Task: estimate the a search for surface states (r²SCAN+rVV10) result for stannite-type Cu2ZnGeS4 (face: (1 0 2)).
Answer: theoretical combined extension of occupied and unoccupied surface states into the gap 0.25 eV, theoretical in-gap extent of occupied surface states above the bulk VBM 0.00 eV and theoretical extension of empty surface states into the gap from the conduction band edge 0.25 eV

Task: estimate the a search for surface states (r²SCAN) result for Sr3Nd4O9 (strontium neodymium oxide) in Cc, monoclinic (face: (0 1 0)) (remark: may differ on a face or cut of like energy; 4f levels left out).
Answer: theoretical combined extension of occupied and unoccupied surface states into the gap 1.52 eV, theoretical in-gap extent of occupied surface states above the bulk VBM 0.50 eV and theoretical extension of empty surface states into the gap from the conduction band edge 1.02 eV

Q: What does a search for surface states (r²SCAN) give for Lu2Te4O11 in C2/c, monoclinic (face: (1 0 1))?
A: The theoretical combined extension of occupied and unoccupied surface states into the gap is 0.00 eV, the theoretical in-gap extent of occupied surface states above the bulk VBM is 0.00 eV and the theoretical extension of empty surface states into the gap from the conduction band edge is 0.00 eV.

Task: estimate the a search for surface states (r²SCAN) result for CuInTeS in Cc, monoclinic (remark: may differ on a face or cut of like energy; a narrow gap among heavy atoms, without spin-orbit coupling).
Answer: theoretical combined extension of occupied and unoccupied surface states into the gap 0.00 eV, theoretical in-gap extent of occupied surface states above the bulk VBM 0.00 eV and theoretical extension of empty surface states into the gap from the conduction band edge 0.00 eV

Task: estimate the a search for surface states (r²SCAN) result for Cd4ZnS5 (cadmium zinc sulfide) in Cmc2_1, orthorhombic.
Answer: theoretical combined extension of occupied and unoccupied surface states into the gap 0.00 eV, theoretical in-gap extent of occupied surface states above the bulk VBM 0.00 eV and theoretical extension of empty surface states into the gap from the conduction band edge 0.00 eV

Q: What does a search for surface states (r²SCAN+rVV10) give for Ag2ZnGeTeS3 in Cm (face: (2 0 -1)) (remark: may differ on a face or cut of like energy; a narrow gap among heavy atoms, without spin-orbit coupling)?
A: The theoretical combined extension of occupied and unoccupied surface states into the gap is 0.47 eV.

Task: estimate the a search for surface states (r²SCAN) result for MgZnO2 (magnesium zinc oxide) in Pna2_1, orthorhombic (face: (1 2 0)).
Answer: theoretical combined extension of occupied and unoccupied surface states into the gap 0.41 eV, theoretical in-gap extent of occupied surface states above the bulk VBM 0.41 eV and theoretical extension of empty surface states into the gap from the conduction band edge 0.00 eV

Q: What does a search for surface states (r²SCAN) give for Ti3SnO8 in Immm (face: (0 0 1))?
A: The theoretical combined extension of occupied and unoccupied surface states into the gap is 0.13 eV, the theoretical in-gap extent of occupied surface states above the bulk VBM is 0.00 eV and the theoretical extension of empty surface states into the gap from the conduction band edge is 0.13 eV.

Task: estimate the a search for surface states (r²SCAN) result for Sr2PbO4 in Pbam (face: (1 1 1), atoms: as cut).
Answer: theoretical combined extension of occupied and unoccupied surface states into the gap 0.96 eV, theoretical in-gap extent of occupied surface states above the bulk VBM 0.91 eV and theoretical extension of empty surface states into the gap from the conduction band edge 0.05 eV

Task: estimate the a search for surface states (r²SCAN) result for Mg3MoO6 in R-3 (remark: may differ on a face or cut of like energy).
Answer: theoretical combined extension of occupied and unoccupied surface states into the gap 0.71 eV, theoretical in-gap extent of occupied surface states above the bulk VBM 0.60 eV and theoretical extension of empty surface states into the gap from the conduction band edge 0.11 eV

Task: estimate the a search for surface states (r²SCAN+rVV10) result for LaGeS3 in P2_1/c, monoclinic (face: (1 0 -2), atoms: as cut).
Answer: theoretical combined extension of occupied and unoccupied surface states into the gap 0.20 eV, theoretical in-gap extent of occupied surface states above the bulk VBM 0.00 eV and theoretical extension of empty surface states into the gap from the conduction band edge 0.20 eV

Q: What does a search for surface states (r²SCAN) give for spinel Sn3N4 (face: (1 0 0)) (remark: may differ on a face or cut of like energy)?
A: The theoretical combined extension of occupied and unoccupied surface states into the gap is 1.04 eV.